DFT results

r2SCAN+rVV10 run on Ba₂AgZrTe₅ in Cmc2₁, #36 finished: intraband plasma frequency = 1.59 eV, square root of the mean-square Fermi velocity = 2.78 ×10⁵ m/s, ρ0 × λ = 56.7 ×10⁻¹⁶ Ω m², minimum plasma energy ħω_p = 0.92 eV, ωp,max = 2.05 eV, figure of merit ρλ along the optimal transport axis = 36.0 ×10⁻¹⁶ Ω m²
r²SCAN run on VAuGa in P2₁/m, #11 finished: intraband plasma frequency = 3.57 eV, square root of the mean-square Fermi velocity = 5.50 ×10⁵ m/s, ρ0 × λ = 24.1 ×10⁻¹⁶ Ω m², minimum plasma energy ħω_p = 2.15 eV, ωp,max = 4.66 eV, figure of merit ρλ along the optimal transport axis = 15.6 ×10⁻¹⁶ Ω m²
r2SCAN+U run on Ce₄NbO₁₀ in R-3m, #166 finished: intraband plasma frequency = 0.66 eV, square root of the mean-square Fermi velocity = 0.77 ×10⁵ m/s, ρ0 × λ = 92.5 ×10⁻¹⁶ Ω m², minimum plasma energy ħω_p = 0.05 eV, ωp,max = 0.81 eV, figure of merit ρλ along the optimal transport axis = 61.9 ×10⁻¹⁶ Ω m²
r²SCAN run on TiVAl in C2/m finished: intraband plasma frequency = 2.09 eV, square root of the mean-square Fermi velocity = 2.33 ×10⁵ m/s, ρ0 × λ = 27.9 ×10⁻¹⁶ Ω m², minimum plasma energy ħω_p = 1.26 eV, ωp,max = 2.43 eV, figure of merit ρλ along the optimal transport axis = 20.6 ×10⁻¹⁶ Ω m²
r²SCAN run on La₂Rh₅InSi₂ in P4/mbm, #127 finished: intraband plasma frequency = 3.53 eV, square root of the mean-square Fermi velocity = 5.78 ×10⁵ m/s, ρ0 × λ = 23.7 ×10⁻¹⁶ Ω m², minimum plasma energy ħω_p = 2.12 eV, ωp,max = 5.33 eV, figure of merit ρλ along the optimal transport axis = 10.9 ×10⁻¹⁶ Ω m²
r²SCAN run on La2CuMnSe5 in Cmc21 finished: intraband plasma frequency = 1.20 eV, square root of the mean-square Fermi velocity = 1.61 ×10⁵ m/s, ρ0 × λ = 59.0 ×10⁻¹⁶ Ω m², minimum plasma energy ħω_p = 0.77 eV, ωp,max = 1.48 eV, figure of merit ρλ along the optimal transport axis = 41.8 ×10⁻¹⁶ Ω m²
r²SCAN run on Ca4YPd5 in P4/mmm finished: intraband plasma frequency = 4.62 eV, square root of the mean-square Fermi velocity = 7.10 ×10⁵ m/s, ρ0 × λ = 17.9 ×10⁻¹⁶ Ω m², minimum plasma energy ħω_p = 4.55 eV, ωp,max = 4.66 eV, figure of merit ρλ along the optimal transport axis = 17.0 ×10⁻¹⁶ Ω m²
r2SCAN+rVV10 run on InCrTe₂ in P-3m1, #164 finished: intraband plasma frequency = 2.26 eV, square root of the mean-square Fermi velocity = 4.13 ×10⁵ m/s, ρ0 × λ = 43.9 ×10⁻¹⁶ Ω m², minimum plasma energy ħω_p = 2.00 eV, ωp,max = 2.38 eV, figure of merit ρλ along the optimal transport axis = 37.3 ×10⁻¹⁶ Ω m²
r2SCAN+rVV10 run on La4GeSiSe2 in Imma finished: intraband plasma frequency = 0.81 eV, square root of the mean-square Fermi velocity = 2.28 ×10⁵ m/s, ρ0 × λ = 195 ×10⁻¹⁶ Ω m²
r²SCAN run on Lu3Be2Si4 in C2/m finished: intraband plasma frequency = 4.14 eV, square root of the mean-square Fermi velocity = 6.82 ×10⁵ m/s, ρ0 × λ = 20.5 ×10⁻¹⁶ Ω m², minimum plasma energy ħω_p = 3.57 eV, ωp,max = 4.44 eV, figure of merit ρλ along the optimal transport axis = 18.3 ×10⁻¹⁶ Ω m²
r²SCAN run on Ag8In2Sn in C2/m finished: intraband plasma frequency = 6.86 eV, square root of the mean-square Fermi velocity = 11.3 ×10⁵ m/s, ρ0 × λ = 12.3 ×10⁻¹⁶ Ω m², minimum plasma energy ħω_p = 6.60 eV, ωp,max = 7.16 eV, figure of merit ρλ along the optimal transport axis = 11.4 ×10⁻¹⁶ Ω m²
r²SCAN run on Fe₂RhGe in F-43m, #216 finished: intraband plasma frequency = 5.40 eV, square root of the mean-square Fermi velocity = 4.87 ×10⁵ m/s, ρ0 × λ = 10.6 ×10⁻¹⁶ Ω m², degree of transport spin polarisation = 79 %
r²SCAN run on Sr₂MgAl₃Ge₄ in P-4m2, #115 finished: intraband plasma frequency = 5.37 eV, square root of the mean-square Fermi velocity = 9.55 ×10⁵ m/s, ρ0 × λ = 17.9 ×10⁻¹⁶ Ω m², minimum plasma energy ħω_p = 1.55 eV, ωp,max = 6.48 eV, figure of merit ρλ along the optimal transport axis = 12.6 ×10⁻¹⁶ Ω m²
r²SCAN run on LaPdPt₂Si₂ in P-3m1, #164 finished: intraband plasma frequency = 4.81 eV, square root of the mean-square Fermi velocity = 6.32 ×10⁵ m/s, ρ0 × λ = 16.4 ×10⁻¹⁶ Ω m², minimum plasma energy ħω_p = 1.64 eV, ωp,max = 5.78 eV, figure of merit ρλ along the optimal transport axis = 11.7 ×10⁻¹⁶ Ω m²
r²SCAN run on Ca₂Au₂Hg₃ in Cmmm, #65 finished: intraband plasma frequency = 4.70 eV, square root of the mean-square Fermi velocity = 7.81 ×10⁵ m/s, ρ0 × λ = 18.3 ×10⁻¹⁶ Ω m², minimum plasma energy ħω_p = 4.37 eV, ωp,max = 5.21 eV, figure of merit ρλ along the optimal transport axis = 15.4 ×10⁻¹⁶ Ω m²
r²SCAN run on Mg₅Ni₆Ge in Immm, #71 finished: intraband plasma frequency = 4.97 eV, square root of the mean-square Fermi velocity = 4.63 ×10⁵ m/s, ρ0 × λ = 9.86 ×10⁻¹⁶ Ω m², minimum plasma energy ħω_p = 4.74 eV, ωp,max = 5.39 eV, figure of merit ρλ along the optimal transport axis = 8.78 ×10⁻¹⁶ Ω m²
r²SCAN run on Nb₅W₂Mo₅ in C2/m, #12 finished: intraband plasma frequency = 6.65 eV, square root of the mean-square Fermi velocity = 7.46 ×10⁵ m/s, ρ0 × λ = 8.74 ×10⁻¹⁶ Ω m², minimum plasma energy ħω_p = 6.51 eV, ωp,max = 6.85 eV, figure of merit ρλ along the optimal transport axis = 8.39 ×10⁻¹⁶ Ω m²
r²SCAN run on Y4HfZn5 in P4/mmm finished: intraband plasma frequency = 3.28 eV, square root of the mean-square Fermi velocity = 3.27 ×10⁵ m/s, ρ0 × λ = 16.5 ×10⁻¹⁶ Ω m², minimum plasma energy ħω_p = 2.17 eV, ωp,max = 3.71 eV, figure of merit ρλ along the optimal transport axis = 13.4 ×10⁻¹⁶ Ω m²
r²SCAN run on Sr₃Ag in Cmcm, #63 finished: intraband plasma frequency = 2.95 eV, square root of the mean-square Fermi velocity = 3.74 ×10⁵ m/s, ρ0 × λ = 22.6 ×10⁻¹⁶ Ω m², minimum plasma energy ħω_p = 2.65 eV, ωp,max = 3.25 eV, figure of merit ρλ along the optimal transport axis = 18.6 ×10⁻¹⁶ Ω m²
r²SCAN run on Ti₈GeBi₂ in C2/m, #12 finished: intraband plasma frequency = 1.46 eV, square root of the mean-square Fermi velocity = 1.56 ×10⁵ m/s, ρ0 × λ = 39.1 ×10⁻¹⁶ Ω m², minimum plasma energy ħω_p = 1.28 eV, ωp,max = 1.73 eV, figure of merit ρλ along the optimal transport axis = 26.9 ×10⁻¹⁶ Ω m²
r²SCAN run on ZrFeAl2 in P21/m finished: intraband plasma frequency = 2.23 eV, square root of the mean-square Fermi velocity = 3.06 ×10⁵ m/s, ρ0 × λ = 32.1 ×10⁻¹⁶ Ω m², minimum plasma energy ħω_p = 1.46 eV, ωp,max = 2.62 eV, figure of merit ρλ along the optimal transport axis = 24.5 ×10⁻¹⁶ Ω m²
r²SCAN run on CaNiZn in Imma, #74 finished: intraband plasma frequency = 4.50 eV, square root of the mean-square Fermi velocity = 4.77 ×10⁵ m/s, ρ0 × λ = 12.5 ×10⁻¹⁶ Ω m², minimum plasma energy ħω_p = 3.86 eV, ωp,max = 4.82 eV, figure of merit ρλ along the optimal transport axis = 10.9 ×10⁻¹⁶ Ω m²
r²SCAN run on Sr₅Pd₂Au in I4/mcm, #140 finished: intraband plasma frequency = 2.39 eV, square root of the mean-square Fermi velocity = 3.22 ×10⁵ m/s, ρ0 × λ = 29.8 ×10⁻¹⁶ Ω m², minimum plasma energy ħω_p = 2.28 eV, ωp,max = 2.59 eV, figure of merit ρλ along the optimal transport axis = 25.0 ×10⁻¹⁶ Ω m²
r²SCAN run on Y₂Pt₉Ge in P4/mmm, #123 finished: intraband plasma frequency = 3.21 eV, square root of the mean-square Fermi velocity = 3.55 ×10⁵ m/s, ρ0 × λ = 19.9 ×10⁻¹⁶ Ω m², minimum plasma energy ħω_p = 2.73 eV, ωp,max = 3.43 eV, figure of merit ρλ along the optimal transport axis = 17.5 ×10⁻¹⁶ Ω m²
r²SCAN run on Ni₂RuAl₃ in P4/mmm, #123 finished: intraband plasma frequency = 5.19 eV, square root of the mean-square Fermi velocity = 6.27 ×10⁵ m/s, ρ0 × λ = 12.0 ×10⁻¹⁶ Ω m², minimum plasma energy ħω_p = 3.68 eV, ωp,max = 5.80 eV, figure of merit ρλ along the optimal transport axis = 9.46 ×10⁻¹⁶ Ω m²
r²SCAN run on TaZn₂Ga in P4/mmm, #123 finished: intraband plasma frequency = 5.36 eV, square root of the mean-square Fermi velocity = 9.27 ×10⁵ m/s, ρ0 × λ = 16.8 ×10⁻¹⁶ Ω m², minimum plasma energy ħω_p = 5.18 eV, ωp,max = 5.44 eV, figure of merit ρλ along the optimal transport axis = 16.5 ×10⁻¹⁶ Ω m²
r²SCAN run on Mg2ZnIn3 in Cm finished: intraband plasma frequency = 8.30 eV, square root of the mean-square Fermi velocity = 13.1 ×10⁵ m/s, ρ0 × λ = 9.67 ×10⁻¹⁶ Ω m², minimum plasma energy ħω_p = 7.55 eV, ωp,max = 9.10 eV, figure of merit ρλ along the optimal transport axis = 8.32 ×10⁻¹⁶ Ω m²
r²SCAN run on Cs₄RbAu₂H in C2/m, #12 finished: intraband plasma frequency = 1.82 eV, square root of the mean-square Fermi velocity = 3.36 ×10⁵ m/s, ρ0 × λ = 52.7 ×10⁻¹⁶ Ω m², minimum plasma energy ħω_p = 1.37 eV, ωp,max = 2.08 eV, figure of merit ρλ along the optimal transport axis = 40.7 ×10⁻¹⁶ Ω m²
r2SCAN+rVV10 run on tin ditelluride in P6₃mc, #186 finished: intraband plasma frequency = 2.24 eV, square root of the mean-square Fermi velocity = 4.61 ×10⁵ m/s, ρ0 × λ = 49.6 ×10⁻¹⁶ Ω m², minimum plasma energy ħω_p = 2.10 eV, ωp,max = 2.50 eV, figure of merit ρλ along the optimal transport axis = 40.6 ×10⁻¹⁶ Ω m²
r²SCAN run on ordered USe₀.₅S₀.₅ in R-3m, #166 finished: intraband plasma frequency = 1.49 eV, square root of the mean-square Fermi velocity = 1.97 ×10⁵ m/s, ρ0 × λ = 46.3 ×10⁻¹⁶ Ω m², minimum plasma energy ħω_p = 1.20 eV, ωp,max = 1.61 eV, figure of merit ρλ along the optimal transport axis = 39.4 ×10⁻¹⁶ Ω m²
r²SCAN run on CoPt₂ in P-3m1, #164 finished: intraband plasma frequency = 6.60 eV, square root of the mean-square Fermi velocity = 5.34 ×10⁵ m/s, ρ0 × λ = 6.75 ×10⁻¹⁶ Ω m², minimum plasma energy ħω_p = 2.46 eV, ωp,max = 7.89 eV, figure of merit ρλ along the optimal transport axis = 4.76 ×10⁻¹⁶ Ω m²
r²SCAN run on Ti₃ZnB₄ in Pmmm, #47 finished: intraband plasma frequency = 2.85 eV, square root of the mean-square Fermi velocity = 4.16 ×10⁵ m/s, ρ0 × λ = 26.5 ×10⁻¹⁶ Ω m², minimum plasma energy ħω_p = 2.10 eV, ωp,max = 3.28 eV, figure of merit ρλ along the optimal transport axis = 19.4 ×10⁻¹⁶ Ω m²